Calculated properties

We ran ωB97X-D3(BJ) on gaseous ZrH3⁻ (triplet, anion of: zirconium trihydride) (remark: a ground state's spin is unsure) and found that its harmonic frequency 1 of 6 (lowest to highest) is 194 cm^-1, its harmonic frequency 2 of 6 (lowest to highest) is 332 cm^-1, its harmonic frequency 3 of 6 (lowest to highest) is 464 cm^-1, its harmonic frequency 4 of 6 (lowest to highest) is 1313 cm^-1, its harmonic frequency 5 of 6 (lowest to highest) is 1327 cm^-1 and its harmonic frequency 6 of 6 (lowest to highest) is 1422 cm^-1. When a Sn–Si defect pair (SnHf–SiHf) in baddeleyite-type HfO₂ (charge +1, C1 symmetry, local vibrational mode: the 3rd highest of 3, mainly a stretch of O-Si) is calculated with r²SCAN (remark: its lab check passed, but had no case like this; may lie within the host's longitudinal optical band), the harmonic wavenumber ν̃ is 862 cm^-1, the harmonic wavenumber for ²⁸Si → ³⁰Si isotopic substitution at the Si atom of the defect is 855 cm^-1 and the harmonic wavenumber after ¹⁶O → ¹⁸O isotopic substitution of one oxygen atom 1.66 Å from the defect's silicon is 833 cm^-1. When the band of the Si-N stretch of NH2 bonded to Si (mixed with the motion of the slab's own bonds; one mode per cell) at the reacting site after the step N-H* + Hf(NMe2)4 → N-Hf(NMe2)3* + HNMe2 on β-Si₃N₄(0001) covered with NH₂ (6.0 nm⁻²) and NH (6.0 nm⁻²) (1.5 nm² cell) is calculated with rev-vdW-DF2 (remark: such values missed their lab check in r2SCAN+rVV10; the product may have lower forms), the band position (harmonic approximation) is 836 cm^-1. We ran RPBE at r2SCAN's lattice on an interstitial H atom (Hᵢ) in zinc-blende Si₀.₅Ge₀.₅ (F4̄3m) (an ordered alloy, charge -1, C3v symmetry, local vibrational mode: the 3rd highest of 3, mostly of atoms other than the defect's H, 2-fold degenerate) and found that its harmonic vibrational frequency (64-site supercell, single k-point) is 421 cm^-1. We ran RPBE at r2SCAN's lattice on a W–N defect pair (WHf–NO) in ordered Hf₀.₅Zr₀.₅O₂ (Pc) (polar orthorhombic phase, Hf and Zr in alternate (001) planes, charge +1, at a 3-fold site of O, C1 symmetry, local vibrational mode: the only one, mainly a stretch of W-N) (remark: its lab check passed, but had no case like this) and found that its harmonic wavenumber ν̃ is 967 cm^-1. When a H–Ge defect pair (Hᵢ–Ge(Si)) in diamond cubic Si (charge +1, nearly C3v symmetry, local vibrational mode: the only one, an asymmetric Si-H-Ge stretch) is calculated with RPBE at r2SCAN's lattice (remark: the structure may be metastable in r2SCAN; rough, as the stretch pulls hard on its neighbours), the harmonic vibrational frequency (64-site supercell, single k-point) is 2033 cm^-1. We ran RPBE at r2SCAN's lattice on a Zr–C defect pair (ZrSi–CSi) in alpha-quartz SiO₂ (charge 0, C1 symmetry, local vibrational mode: the 2nd highest of 5, mainly a stretch of O-C, in a phonon gap) (remark: its lab check passed, but had no case like this; the structure may be metastable in r2SCAN) and found that its harmonic wavenumber ν̃ is 975 cm^-1. When the band of the Mo-Cl stretch of Cl bonded to Mo (mixed with the Ru-O stretch of O bonded to Mo and Ru; one mode per cell) at the reacting site after the step MoO2Cl2 → MoO2Cl* + Cl* on bare Ru(0001) (1.0 nm² cell) is calculated with rev-vdW-DF2 (remark: such values missed their lab check in r2SCAN+rVV10; the product may have lower forms), the band position (harmonic approximation) is 393 cm^-1. When Si on Ga's site next to Zn on Ga's site in InGaZnO4 (P2/m) (Ga and Zn ordered in rows, charge 0, C1 symmetry, local vibrational mode: the highest of 4) is calculated with HSE06 at r2SCAN's lattice (remark: its lab check passed, but had no case like this), the harmonic wavenumber ν̃ is 920 cm^-1. When a C–Al defect pair (CO–AlIn) in cubic In₂O₃ (charge +2, C1 symmetry, local vibrational mode: the 6th highest of 7) is calculated with r²SCAN (remark: its lab check passed, but had no case like this; the structure may be metastable in r2SCAN; may lie within the host's longitudinal optical band), the harmonic wavenumber ν̃ is 656 cm^-1. We ran r²SCAN on a H–C defect pair (Hᵢ–Cᵢ) in cubic diamond (C) (charge -1, Cs symmetry, local vibrational mode: the 6th highest of 7 found about its light atoms, an asymmetric C-C-C stretch) and found that its harmonic wavenumber ν̃ is 1482 cm^-1 and its harmonic LVM frequency (defect carbon as ¹³C instead of ¹²C) is 1453 cm^-1. When a N–Cl defect pair (NO–ClO) in monoclinic ZrO₂ (charge +3, at a 3-fold site of O, C1 symmetry, local vibrational mode: the only one, mainly a stretch of O-N) is calculated with PBEsol at r2SCAN's lattice (remark: its lab check passed, but had no case like this), the harmonic wavenumber ν̃ is 1024 cm^-1. We ran r2SCAN+rVV10 on the band of the bend of SiH bonded to three C (8 modes per cell) at the reacting site before the step Si-H* + SiMe3(NMe2) → Si-SiMe3* + HNMe2 on H-terminated 4H-SiC(0001) (one H per surface Si atom) (1.0 nm² cell) and found that its intensity-weighted centroid of the harmonic frequencies is 785 cm^-1 and its harmonic frequency with H replaced by D is 585 cm^-1. When N on Se's site next to Nb on W's site in 2H-WSe2 (P63/mmc) (2H polytype, at the measured lattice, charge 0, Cs symmetry, local vibrational mode: the 3rd highest of 3) is calculated with RPBE, the harmonic wavenumber ν̃ is 548 cm^-1. We ran r2SCAN+rVV10 on the band of the O-H stretch of weakly hydrogen-bonded OH bonded to Ga (2 modes per cell) on hydroxylated β-Ga₂O₃(010) slab carrying 5.8 bridging and 5.8 terminal OH groups per square nanometer (1.4 nm² cell) (remark: such values missed their lab check in r2SCAN+rVV10; noisy force constants) and found that its intensity-weighted centroid of the harmonic frequencies is 3729 cm^-1 and its harmonic frequency with H replaced by D is 2714 cm^-1. When the band of the symmetric C-H stretch of CH3 bonded to Si (3 modes per cell) at the reacting site after the step O-H* + SiMe3(NMe2) → O-SiMe3* + HNMe2 on hydroxylated α-Al2O3(0001), with 15.3 bridging OH per nm² (1.4 nm² cell) is calculated with GGA-PBEsol (remark: such values missed their lab check in r2SCAN+rVV10; the product may have lower forms), the intensity-weighted centroid of the harmonic frequencies is 2935 cm^-1. When a vacancy of O next to interstitial H in rutile SnO2 (P42/mnm) (charge +1, C2v symmetry, local vibrational mode: the highest of 3) is calculated with HSE06 at r2SCAN's lattice (remark: the H fills the vacancy), the harmonic wavenumber ν̃ is 1080 cm^-1. When gaseous TaOCl⁺ (doublet, cation of: chlorooxotantalum) is calculated with ωB97X-D3(BJ), the harmonic frequency 1 of 3 (lowest to highest) is 229 cm^-1, the harmonic frequency 2 of 3 (lowest to highest) is 474 cm^-1 and the harmonic frequency 3 of 3 (lowest to highest) is 1110 cm^-1. We ran r²SCAN on Fe on Ga's site next to Si on Ga's site in wurtzite GaN (P63mc) (charge +1, C1 symmetry, local vibrational mode: the 5th highest of 7, in a phonon gap) (remark: its lab check passed, but had no case like this) and found that its harmonic wavenumber ν̃ is 398 cm^-1 and its harmonic wavenumber for ²⁸Si → ³⁰Si isotopic substitution at the Si atom of the defect is 392 cm^-1. When the band of the rock of CH2 bonded to C and N (mixed with the rock of CH3 bonded to C; rock of CH3 bonded to N; the higher in wavenumber of 2 such; one mode per cell) at the reacting site after the step N-H* + Hf(NEtMe)4 → N-Hf(NEtMe)3* + HNEtMe on AlN(10-10), with one NH2 on each top Al and one H on each top N (0.9 nm² cell) is calculated with rev-vdW-DF2 (remark: the product may have lower forms), the band position (harmonic approximation) is 1124 cm^-1. We ran r²SCAN on a H–H defect pair (Hᵢ–Hᵢ) in h-BN (at the measured lattice, charge 0, nearly C2h symmetry, local vibrational mode: the only one, mainly a stretch of H-H) and found that its harmonic wavenumber ν̃ is 4455 cm^-1 and its harmonic wavenumber with deuterium substituted for both of the defect's hydrogen atoms is 3151 cm^-1.